Computed values

[r2SCAN] NaAgHgGeSSe3 (P1) (remark: doubtful: the cell and its end members may not have kept one structure): energy of mixing from Ag2HgGeSSe3 and Na2HgGeSSe3 in the Cm structure = 8.342 meV/atom